transition-state theory on ωB97M-V//r2SCAN+rVV10 with a CCSD(T) cluster correction run on Si(001) surface with a 2×1 surface unit cell and H termination, reaction Si3H8(g) + H* → SiH3* + Si2H6(g) (exchange with a surface group; the molecule's Si atom gives one of its own H atoms to the leaving group, and takes the surface's) at a surface Ge atom next to Si, 2.36 nm² slab cell (remark: not checked against measurements) finished: log10 of the rate constant of crossing the barrier in s⁻¹ (from the adsorbed state, 800 °C) = 3.8, log10 of the rate constant of crossing the barrier in s⁻¹ (from the adsorbed state, 1000 °C) = 5.2
PBE0-D3(BJ)//ωB97X-D3(BJ) run on gaseous (CF3CO)2O, name: trifluoroacetic anhydride (remark: this method's mean absolute error is over its lab check's limit) finished: adiabatic electron affinity = 1.30 eV
r2SCAN+rVV10 run on tin at the coherent interface between copper (111) and bilayer hexagonal BN, area per solute 0.66 nm², supercell with 1:1 surface cells, rotation angle 0°, in-plane strains in BN of 0.7% and 0.7% (remark: the same calculation in r2SCAN missed its lab check; an idealized interface, with no sites tried inside the BN; includes a transfer of charge that parted faces wouldn't have) finished: Rice-Wang change in the work of separation per solute atom (negative if embrittling) (solute on the BN fracture surface) = 3.57 eV, change in the work of separation per area (solute on the BN fracture surface) = 0.87 J/m²
HSE06 run on oxygen vacancy with incorporated hydrogen near the interface between amorphous Al2O3 and the amorphous InGaZnO4 beneath it, 6.6 Å deep in a-InGaZnO4, measured from interface 2 (remark: one site in one model; the passivant doesn't stay bonded at the defect) finished: net spin moment (charge state +2) = 1 μB, length of the H atom's shortest bond, to O (charge state +2) = 1.005 Å, intrinsic atomic orbital (IAO) charge of the H atom (charge state +2) = 0.38 e, largest Hirshfeld spin of one atom, on In (charge state +2) = 0.32 μB
r2SCAN-D4//ωB97X-D3(BJ) run on the gas-phase dissociative ionization e⁻ + Ru(allyl)2 → Ru(allyl) + allyl⁺ + 2 e⁻ (remark: not checked against measurements; a ground state's spin is unsure) finished: thermochemical threshold energy at 0 K = 11.45 eV
r2SCAN run on germanium (Ge) (space group Fd-3m, cubic), slip by 1/2[1-10] on the (111) plane, shuffle plane, 2% in-plane biaxial tension finished: slip vector length = 4.094 Å
LDA run on (Lu, Ta) co-doped monoclinic ZrO2 (P21/c) with 6.25% Lu and 6.25% Ta on the cation sites, relaxed lattice parameters and positions (zero stress), one Zr28Lu2Ta2O64 SQS, no configurational averaging (remark: not checked against measurements) finished: shortest edge of the pseudocubic cell = 5.083 Å, middle edge of the pseudocubic cell = 5.180 Å, longest edge of the pseudocubic cell = 5.236 Å
HSE06 run on N dangling bond (backed by two Si) near the interface of SiO2 on Si3N4 (model 2), 1.2 Å deep in a-Si3N4, measured from interface 2 (remark: one site in one model; the glass itself may hold the carrier; this method missed its lab check) finished: transition level above valence band of amorphous Si3N4 (+1/0) = 0.11 eV, transition level below conduction band of amorphous Si3N4 (+1/0) = 4.34 eV, transition level above valence band of amorphous SiO2 (+1/0) = 2.73 eV, transition level below conduction band of amorphous SiO2 (+1/0) = 4.75 eV
LAK ΔSCF on r2SCAN geometries run on amorphous oxide with a metal composition of In:Ga:Zn = 2:3:1, Ga atom (neighbours O at 1.83, 1.86 and 1.89 Å; H at 1.62 Å; nearest metal Ga at 2.81 Å; 1.62 Å from the defect) at an O vacancy holding one H (charge -1; as H on metal; the missing O was bonded to 2 In, 1 Ga and 1 Zn; nearest metals In at 1.5 Å, In at 1.8 Å, In at 2.6 Å, In at 2.8 Å and Ga at 3.4 Å) (remark: not checked against measurements; a learned potential made the glass; metals trap two of the electrons, and in HSE06 such forms are almost never as stable as charge +1; without the cell's charged background, about 0.2 eV higher per unit of positive charge) finished: core-level Ga 2p binding-energy shift (relative to its element's mean in the defect-free film) = -0.20 eV
r2SCAN+rVV10 run on free-standing (110) slab of polar orthorhombic (Pca21) Hf0.5Zr0.5O2 with 8 cation layers, c-axis polarization, alternating hafnium and zirconium planes, NH3 uptake of 1 per 37 Å² per side (remark: not checked against measurements) finished: surface energy (mean of both faces, relative to the crystal and free NH3 at 0 K) = 1.25 J/m2, energy relative to the bulk monoclinic (P21/c) phase and free NH3 at 0 K = 399.0 meV per cation, energy of the crystal that it was cut from relative to the bulk monoclinic (P21/c) phase = 39.3 meV per cation, energy change from the bare film (per NH3 taken up, negative if favorable) = -1.632 eV
transition-state theory on HSE06-D3(BJ)//r2SCAN+rVV10 run on amorphous Si3N4 with 4.3 NH2 and 4.3 NH per nm², reaction Ru(dmbd)(CO)3 → Ru(dmbd)(CO)2* + CO (Ru(dmbd)(CO)3 = tricarbonyl(2,3-dimethylbutadiene)ruthenium) at a full inhibitor layer of acetylacetone (enol) (bound by Hacac + NH2* → C5H7O2* + NH3; 3.4 per nm²), 1.16 nm² cell, gas at 10 Pa (remark: not checked against measurements; a structure isn't fully relaxed; from a constrained structure, not a true saddle; its edge-sharing tetrahedra may be unusually reactive; one patch of a glass that a learned potential made; the final products' energy is unknown; the slab has a lower form; with estimated vibrations) finished: log10 of the net rate per site in s⁻¹, ignoring competing reactions (150 °C) = -88.5, log10 of the net rate per site in s⁻¹, ignoring competing reactions (250 °C) = -71.6, log10 of the net rate per site in s⁻¹, ignoring competing reactions (350 °C) = -60.2
PBE0-D3(BJ)//ωB97X-D3(BJ) run on gas-phase dissociative ionization e⁻ + CuCp(SMe2) → CuCp + Me2S⁺ + 2 e⁻ (remark: not checked against measurements) finished: thermochemical threshold energy at 0 K = 10.12 eV
RPA+rSE@PBEsol//r2SCAN+rVV10 run on CH4 precursor or reactant on an unpassivated monoclinic HfO2(-111) surface, adsorbed as the whole molecule, 0.76 per square nanometre (remark: not checked against measurements) finished: adsorption energy (negative if bound) = -0.29 eV
transition-state theory on PBE0-D3(BJ) on r2SCAN+rVV10 geometries run on amorphous silicon oxycarbide with 9% C and no H (modelled as Si42C10O64), one H2O molecule (remark: not checked against measurements; the glass is a bond-switching model; for the intact gas, which may also react with the glass; uncertain by an order of magnitude or more; a real film may be far more permeable; in some cells the gas only turns or shifts at the saddle, or the top is approximate, as no saddle converged) finished: log10 of the permeability in mol/(m s Pa) (dilute gas, 200 °C, median over 5 cells) = -16.4, log10 of the permeability in mol/(m s Pa) (dilute gas, 400 °C, median over 5 cells) = -16.0, log10 of the permeability in mol/(m s Pa) (dilute gas, 900 °C, median over 5 cells) = -15.4
scalar-relativistic r2SCAN run on isolated system of one neutral beryllium atom and one neutral yttrium atom, zero of energy at infinitely separated atoms, lowest electronic state obtained (remark: not checked against measurements) finished: interaction energy (2.4 Å apart) = -0.789 eV
LAK on r2SCAN geometries run on amorphous oxide with a metal composition of In:Ga:Zn = 2:1:1, O atom (bonded to 2 Ga and 2 Zn; 2.72 Å from the defect) at an O vacancy holding two H (charge +2; as one H on metal and a hydroxyl; the missing O was bonded to 1 In, 1 Ga and 2 Zn; nearest metals In at 1.8 Å, Zn at 2.0 Å, Zn at 2.2 Å, Ga at 2.4 Å and Zn at 3.6 Å) (remark: such values missed their lab check; a learned potential made the glass) finished: quadrupole coupling C_Q of ¹⁷O = 3.83 MHz